DFT results

formula; symmetry; system; functional; remark; γ_surf [J/m^2]
Cs2PdS2 (cesium palladium sulfide); Cmc21, #36; (100) surface plane, 7.4 Å thick; DFT (PBEsol); -; 0.54
Y2Pd2In; P4/mbm; (100) surface, 3.8 Å film; r2SCAN+SOC; -; 1.37
In5N3As2; R-3m, #166; (11-20) surface plane, 6.9 Å thick; DFT (r2SCAN); -; 0.54
Rh3In4 intermetallic; R-3m, #166; (0001) surface plane, 14.5 Å thick; hybrid DFT (HSE06); doubtful: it includes the strain energy of another functional's geometry; 1.06
Y3NiAl3Ge2 (yttrium nickel aluminum germanide); P-62m, #189; (10-10) surface plane, 6.0 Å thick; vdW-DF; doubtful: it includes the strain energy of another functional's geometry; 1.09
Nb3CN2; P21, #4; (110) surface plane, 8.8 Å thick; hybrid DFT (HSE06); doubtful: it includes the strain energy of another functional's geometry; 2.92
HfZrBi intermetallic; I4mm, #107; (110) surface plane, 13.2 Å thick; optB86b-vdW; doubtful: it includes the strain energy of another functional's geometry; 1.41
Ce2Ru2Al; Cmce; (010) surface, 9.9 Å film; r2SCAN+SOC; doubtful: it includes the strain energy of another functional's geometry; 1.32
K6O2Se; P-31m, #162; (11-20) surface plane, 13.8 Å thick; HISS+SOC; doubtful: it includes the strain energy of another functional's geometry; 0.27
Nb4CuGaC2 (niobium copper gallium carbide); P-6m2, #187; (11-20) surface plane, 7.8 Å thick; DFT (r2SCAN); doubtful: it includes the strain energy of another functional's geometry; 2.56
Pb2SnS3 (lead tin sulfide); Pmmn, #59; (010) surface plane, 6.2 Å thick; MACE-MPA-0 (machine-learned potential); -; 0.38
Rb2Cu2HfTe4 (rubidium copper hafnium telluride); C2/m, #12; (110) surface plane, 11.9 Å thick; r2SCAN+SOC; doubtful: it includes the strain energy of another functional's geometry; 0.27
Nb2RuSi2; P4/mbm; (100) surface, 12.1 Å film; DFT (PBEsol); -; 2.89
Sr2Pd; I4/mcm; (101) surface, 5.1 Å film; DFT (PBEsol); -; 0.48
Y2ScAu; Imm2; (010) surface, 7.6 Å film; MS-B86bl; doubtful: it includes the strain energy of another functional's geometry; 0.98
FeSbSe; P21/c, #14; (001) surface plane, 11.3 Å thick; PET-OMat-S (machine-learned potential); -; 0.83
Y2Sc2CSb2; I4/mmm, #139; (100) surface plane, 11.1 Å thick; DFT (PBEsol); -; 1.23
LaIr2B2C; I4/mmm, #139; (100) surface plane, 9.6 Å thick; DFT (r2SCAN); -; 2.09
CdSnCl6 (cadmium tin chloride); R-3, #148; (11-20) surface plane, 9.4 Å thick; DFT (LDA); doubtful: it includes the strain energy of another functional's geometry; 0.33
NbRh2Al intermetallic; P4/mmm, #123; (110) surface plane, 4.1 Å thick; DFT (r2SCAN); -; 2.45
TaNbW2; Fm-3m; (110) surface, 6.8 Å film; r2SCAN+SOC; -; 3.08
KNaPH; P3m1, #156; (11-20) surface plane, 14.9 Å thick; hybrid DFT (HSE06); -; 0.28
CaAuAl2 intermetallic; Cmcm, #63; (001) surface plane, 3.5 Å thick; DFT (PBEsol); -; 1.36
Co3Ni2Al5 intermetallic; P4/mmm, #123; (101) surface plane, 11.1 Å thick; DFT (PBEsol); -; 2.81